- zirconium(IV) telluride (ZrTe2) in R-3m, +1% biaxial (0001) strain at constant perpendicular cell length: LDA lowest optical phonon at the zone centre (negative if imaginary) 100.9 cm⁻¹
- SrCaO2 in I41/amd: mTASK mean electron mass 0.57 electron masses